- tetragonal CrMn7Co8S16 (space group P-4): r²SCAN formation energy per atom -0.8 eV/atom